Simulation summary

MgCd₂SeTe₂ in #44 was studied in r²SCAN, where its transverse speed of sound in a polycrystal equals 1.717 km/s and its elastic Debye temperature equals 180.5 K.

CrCoF₆ in #148 was studied in GGA-PBEsol (remark: not the ground state), where its transverse speed of sound in a polycrystal equals 3.023 km/s and its elastic Debye temperature equals 428.9 K.

Within GGA-PBEsol, Mg₆Se₅O in #157 is found to have a transverse speed of sound in a polycrystal of 2.215 km/s and an elastic Debye temperature of 261.4 K.

Within SevenNet-l3i5 (machine-learned potential), AlLuYLaO₆ in #146 is found to have a transverse speed of sound in a polycrystal of 3.187 km/s and an elastic Debye temperature of 454.6 K.

Within MACE-MPA-0 (machine-learned potential), Cu₂Ir₂WMo₃ in #21 is found to have a transverse speed of sound in a polycrystal of 2.633 km/s and an elastic Debye temperature of 361.7 K.

LaTiZnGe2 in I-4m2 was studied in GGA-PBEsol, where its transverse speed of sound in a polycrystal equals 2.769 km/s and its elastic Debye temperature equals 340.1 K.

Al₅In₂P₇ in #119 was studied in GGA-PBEsol, where its transverse speed of sound in a polycrystal equals 3.597 km/s and its elastic Debye temperature equals 427.6 K.

PtCo₂Ni in #123 was studied in HSE, where its transverse speed of sound in a polycrystal equals 2.584 km/s and its elastic Debye temperature equals 365.3 K.

Ga₅Al₃C₂O₈ in #1 was studied in GGA-PBEsol, where its transverse speed of sound in a polycrystal equals 3.789 km/s and its elastic Debye temperature equals 532.3 K.

Al₂Fe₂ReCr₃ in #69 was studied in HSE, where its transverse speed of sound in a polycrystal equals 4.184 km/s and its elastic Debye temperature equals 606.7 K.

Within GGA-PBEsol, Al₂InNP₂ in #44 is found to have a transverse speed of sound in a polycrystal of 3.622 km/s and an elastic Debye temperature of 457.5 K.

Within GGA-PBEsol, Ag₂RbKCs₂Sb₂ in #6 is found to have a transverse speed of sound in a polycrystal of 1.184 km/s and an elastic Debye temperature of 117.8 K.